[rev-vdW-DF2] CH3I adsorbed on Si-terminated NbSi2(10-12): zero-point energy change on adsorption = 0.01 eV, net Bader charge on the adsorbate = 0.01 e, work function change on adsorption (one adsorbate per 1.53 nm²) = -0.54 eV, highest harmonic wavenumber of the adsorbate = 3101 cm-1
[rev-vdW-DF2] MoCl4(ads) on Si-terminated MoSi2(112), tetragonal phase: zero-point energy change on adsorption = 0.02 eV, net Bader charge on the adsorbate = -1.36 e, work function change on adsorption (one adsorbate per 1.24 nm²) = 0.41 eV, highest harmonic wavenumber of the adsorbate = 325 cm-1
[rev-vdW-DF2] CH3CCH on Rh(211): zero-point energy change on adsorption = 0.04 eV, net Bader charge on the adsorbate = -0.30 e, work function change on adsorption (one adsorbate per 1.07 nm²) = -0.33 eV, highest harmonic wavenumber of the adsorbate = 2998 cm-1
[rev-vdW-DF2] adsorbed CH3CCC(CH3)O on Al/Ni-terminated NiAl(110): zero-point energy change on adsorption = 0.03 eV, net Bader charge on the adsorbate = -1.63 e, work function change on adsorption (one adsorbate per 0.94 nm²) = -0.85 eV, highest harmonic wavenumber of the adsorbate = 3051 cm-1